{"compound": "TiMnO4", "space_group": "P21/c", "system": "neutral Ti vacancy (V_Ti), 36-atom cell, from the pure elements", "method": "r2SCAN meta-GGA", "formation energy [eV]": 14.91}
{"compound": "LaNi2O4", "space_group": "I41/a", "system": "neutral La vacancy, 28-atom cell, from the pure elements", "method": "DFT (PBEsol)", "formation energy [eV]": 9.90}
{"compound": "TiNi3Si4", "space_group": "Pm", "system": "neutral Ti vacancy (V_Ti), 32-atom cell, from the pure elements", "method": "HSE06 hybrid DFT", "remark": "doubtful: it includes the strain energy of another functional's geometry", "formation energy [eV]": 2.31}
{"compound": "Ag3CuI4", "space_group": "I-42m", "system": "neutral Cu vacancy (V_Cu), 32-atom cell, from the pure elements", "method": "DFT (PBEsol)", "formation energy [eV]": 0.05}
{"compound": "PtNiCuAl3", "space_group": "P3m1", "system": "neutral Cu-on-Pt antisite, 36-atom cell, from the pure elements", "method": "r²SCAN+SOC", "formation energy [eV]": 1.77}
{"compound": "AlAsSe3", "space_group": "C2/m", "system": "neutral Se vacancy (V_Se) (next to 2 Al and 1 As), 30-atom cell, from the pure elements", "method": "N12", "remark": "doubtful: it includes the strain energy of another functional's geometry", "formation energy [eV]": 1.78}
{"compound": "Sr7Au3", "space_group": "P63mc", "system": "neutral Sr vacancy (V_Sr) (site 3 of 3), 40-atom cell, Sr-rich", "method": "mBEEF", "remark": "doubtful: it includes the strain energy of another functional's geometry", "formation energy [eV]": 1.01}
{"compound": "TiMo3C2N2", "space_group": "P3m1", "system": "neutral Mo vacancy (site 3 of 3), 32-atom cell, from the pure elements", "method": "HSE06 hybrid DFT", "remark": "doubtful: it includes the strain energy of another functional's geometry", "formation energy [eV]": 3.75}
{"compound": "ZrPt2Si2", "space_group": "P4/nmm", "system": "neutral native Zr interstitial (Zr_i), 40-atom cell, from the pure elements", "method": "r2SCAN meta-GGA", "remark": "doubtful", "formation energy [eV]": 3.74}
{"compound": "ZrV4Mo", "space_group": "F-43m", "system": "neutral Zr vacancy, 24-atom cell, from the pure elements", "method": "MACE-MPA-0 (machine-learned potential)", "formation energy [eV]": 3.97}
{"compound": "Ta2MoN3", "space_group": "Pmc21", "system": "neutral N vacancy (V_N) (next to 4 Mo and 1 Ta), 24-atom cell, from the pure elements", "method": "HSE06 hybrid DFT", "remark": "doubtful: it includes the strain energy of another functional's geometry", "formation energy [eV]": 0.13}
{"compound": "Au2Ag", "space_group": "I41/amd", "system": "neutral Au vacancy (V_Au) (next to 4 Ag and 8 Au), 24-atom cell, Ag-rich", "method": "DFT (PBEsol)", "formation energy [eV]": 0.68}
{"compound": "FePtPdCu", "space_group": "I-4m2", "system": "neutral Pd-on-Pt antisite defect (Pd_Pt), 32-atom cell, from the pure elements", "method": "r2SCAN meta-GGA", "formation energy [eV]": 0.35}
{"compound": "Mo2Ir3Rh3", "space_group": "P-6m2", "system": "neutral Mo-on-Ir antisite defect (Mo_Ir), 24-atom cell, from the pure elements", "method": "rev-vdW-DF2", "remark": "doubtful: it includes the strain energy of another functional's geometry", "formation energy [eV]": 0.27}
{"compound": "HgGa2Se3Te", "space_group": "P1", "system": "neutral Se-on-Hg antisite defect (Se_Hg), 35-atom cell, from the pure elements", "method": "MACE-MPA-0 (machine-learned potential)", "formation energy [eV]": 1.29}
{"compound": "NbNi2Si2", "space_group": "I4/mmm", "system": "neutral Nb-on-Si antisite, 25-atom cell, from the pure elements", "method": "r²SCAN+rVV10", "formation energy [eV]": 3.81}
{"compound": "SnSi2Ge3", "space_group": "P-4m2", "system": "neutral Ge vacancy (site 4 of 4), 24-atom cell, from the pure elements", "method": "BLYP", "remark": "doubtful: it includes the strain energy of another functional's geometry", "formation energy [eV]": 0.07}
{"compound": "Sc8C3N", "space_group": "R-3m", "system": "neutral N vacancy (V_N), 48-atom cell, from the pure elements", "method": "HSE06 hybrid DFT", "remark": "doubtful: it includes the strain energy of another functional's geometry", "formation energy [eV]": 4.37}
{"compound": "Ba2WInO6", "space_group": "Fm-3m", "system": "neutral H interstitial (H_i), 30-atom cell, from the pure elements", "method": "HSE06 hybrid DFT", "remark": "doubtful: it includes the strain energy of another functional's geometry", "formation energy [eV]": 1.87}
{"compound": "KLiPdCl6", "space_group": "P312", "system": "neutral Ar interstitial, 27-atom cell, from the pure elements", "method": "mBEEF", "remark": "doubtful: it includes the strain energy of another functional's geometry", "formation energy [eV]": 0.50}
{"compound": "CaPt5Sb", "space_group": "P-1", "system": "neutral Ca-on-Pt antisite defect (Ca_Pt) (12-fold site), 42-atom cell, from the pure elements", "method": "optPBE-vdW", "remark": "doubtful: it includes the strain energy of another functional's geometry", "formation energy [eV]": -1.83}
{"compound": "HfPd2Cu", "space_group": "P4/mmm", "system": "neutral Cu vacancy (V_Cu), 32-atom cell, from the pure elements", "method": "MACE-MPA-0 (machine-learned potential)", "formation energy [eV]": 0.72}
{"compound": "HfRhPdSn", "space_group": "F-43m", "system": "neutral Pd vacancy (V_Pd), 32-atom cell, from the pure elements", "method": "SevenNet-l3i5 (machine-learned potential)", "formation energy [eV]": 0.76}
{"compound": "Ta3WMo4", "space_group": "P4/mmm", "system": "neutral Ta vacancy (V_Ta) (site 1 of 2), 32-atom cell, from the pure elements", "method": "PET-MAD-S 1.6 (machine-learned potential)", "formation energy [eV]": 5.27}
{"compound": "Sc2ZrGa9", "space_group": "P4/mmm", "system": "neutral B interstitial, 48-atom cell, from the pure elements", "method": "SG4", "remark": "doubtful: it includes the strain energy of another functional's geometry", "formation energy [eV]": 1.84}
{"compound": "SnSi3C", "space_group": "C2/m", "system": "neutral Si vacancy (next to 1 C), 30-atom cell, from the pure elements", "method": "vdW-DF3-opt2", "remark": "doubtful: it includes the strain energy of another functional's geometry", "formation energy [eV]": -1.59}
{"compound": "Pt3S2Se2Te2", "space_group": "Cm", "system": "neutral native S interstitial (S_i), 36-atom cell, from the pure elements", "method": "PET-MAD-S 1.6 (machine-learned potential)", "remark": "doubtful: it includes the strain energy of another functional's geometry", "formation energy [eV]": 1.93}
{"compound": "Na3N", "space_group": "Pm-3m", "system": "neutral N vacancy, 32-atom cell, N-rich", "method": "PET-OMat-S (machine-learned potential)", "formation energy [eV]": -0.45}
{"compound": "Sr2Ca3Zn2", "space_group": "P-1", "system": "neutral Ca vacancy (V_Ca) (4-fold site), 35-atom cell, from the pure elements", "method": "MACE-MPA-0 (machine-learned potential)", "formation energy [eV]": 1.11}
{"compound": "MgCdSSe", "space_group": "Cm", "system": "neutral Se vacancy (V_Se) (next to 3 Cd and 1 Mg), 36-atom cell, from the pure elements", "method": "DFT-LDA", "remark": "doubtful: it includes the strain energy of another functional's geometry", "formation energy [eV]": 3.24}
{"compound": "Mg3Ga2O6", "space_group": "R3m", "system": "neutral O vacancy (V_O) (site 3 of 6), 33-atom cell, from the pure elements", "method": "r2SCAN meta-GGA", "formation energy [eV]": 4.31}
{"compound": "LaPtCu4", "space_group": "F-43m", "system": "neutral La vacancy (V_La), 24-atom cell, from the pure elements", "method": "r2SCAN meta-GGA", "formation energy [eV]": 3.67}